DFT results

1. wurtzite ZnO with Mg on 16.7% of the cation sites, (0001) film at -2% biaxial strain, one quasi-random Zn40Mg8O48 cell, single domain: GGA-PBEsol (remark: the same calculation in r2SCAN+rVV10 missed its lab check) piezoelectric modulus d$_{33}$,f of a laterally clamped film along the surface normal 4.29 pm/V
2. amorphous Al2O3, one Ar atom: rev-vdW-DF2 on r2SCAN+rVV10 geometries (remark: not checked against measurements; a learned potential made the glass; in some cells the gas only turns or shifts at the saddle, or a lower path may be missing, or counted from a lower form of the glass) median E$_a$ for diffusion (highest transition state on the easiest route through the glass vs. the most stable site, n = 5 cells) 3.49 eV
3. cubic diamond (carbon), substitutional platinum (Pt$_{\mathrm{C}}$): HSE06 hybrid DFT ZPL of the conduction-band-to-defect transition (initial charge state +1) 2.86 eV, reorganization energy for electron capture by the q = +1 defect 0.30 eV, average vibrational quantum for electron capture by a centre of charge +1 86 meV, classical electron capture barrier for charge state +1 5.43 eV, vertical emission energy for radiative electron capture by the +1 state 2.56 eV, PL band width W(300 K) for electron capture by the +1 state 0.39 eV
4. an O vacancy holding one H in amorphous In-Ga-Zn oxide (In:Ga:Zn = 3:2:1), mean over sites: HSE06 (relaxed in HSE06) (remark: a learned potential made the glass; not checked against measurements; the RPA puts such levels lower in energy; leaves out sites that trap nothing, so probably too deep for the whole film; some of its traps are shallow in r2SCAN, and may ionise in a larger cell) E$_c$ − ε(+1/-1) -0.71 eV, E$_C$ − ε(+1/-1) after any downhill hop in each charge state -0.78 eV